Compound	Space group	System	Theory	Remark	Result
Al1 In3 Sc1 Te6 Y1	No. 1	-	GGA-PBEsol	-	formation energy from the elements -0.64 eV atom⁻¹
Ag1 O3 Se1	No. 11	fixed AgTeO3 cell	GGA-PBEsol	-	mean nearest-neighbor separation 1.897 angstrom; average distance from the Se site to the atoms in its nearest-neighbour shell 1.863 angstrom
Ca1 Fe1 Ra1 S6 Sr1	No. 216	AFM stacking of FM (111) layers	HSE03	-	maximum site-projected spin moment 3.005 Bohr magnetons
Al2 Cd1 Te4	No. 111	-	r²SCAN	-	conduction-band effective mass 0.23 m₀
Lu3 O14 Ta2 Y3	No. 5	[010], [001] shear strain component = +1.2%	GGA-PBEsol	-	conduction-band effective mass 1.18 m₀
Ag4 Ba2 Bi4 Ca1 Sr1	No. 12	-	PBEsol+D3	doubtful: it includes the strain energy of another functional's geometry	formation energy from the elements -0.65 eV atom⁻¹
Rb1 S4 Sc2 Tl1	No. 187	-	HSE06+BSE	-	binding energy of the first direct exciton 0.325 eV
S3 Se1 Te3 Zn7	No. 160	-	r²SCAN	-	formation energy from the elements -0.41 eV atom⁻¹
Al4 Co3 Cu1	No. 123	-	r²SCAN	-	formation energy from the elements -0.49 eV atom⁻¹
Mo2 Nb1 Se2 Te4	No. 156	-	BEEF-vdW	-	atomic volume 26.4 A^3/atom
Ag2 Mg1 Sc4 Zn1	No. 166	-	optB86b-vdW	-	atomic volume 20.0 A^3/atom
Ca1 Mg1 Rb2 Sb2	No. 115	-	DD-RSH-CAM	-	calculated direct band gap 1.957 eV
InAlSb2	P63mc	on the lattice of GaAlSb2	r²SCAN+D3(BJ)	-	DOS near E_F (about ±0.2 eV) 0.283 states/eV per atom
Ag3 Si1 Te4	No. 31	-	LDA	-	calculated energy band gap 0.00 eV
Nb2 Se3	No. 11	under biaxial strain of +3.6% in the (100) plane	GGA-PBEsol	-	DOS near E_F (about ±0.2 eV) 0.537 states/eV per atom; E_strained − E_unstrained 22.18 meV/atom; average of the two in-plane principal stresses (tension taken as positive) 4.784 GPa
Mn2 Sm1 Sn2	No. 139	-	HISS	not the ground state	DOS near E_F (about ±0.2 eV) 0.296 states/eV per atom; spin polarization around the Fermi energy -14.18 %; maximum site-projected spin moment 5.898 Bohr magnetons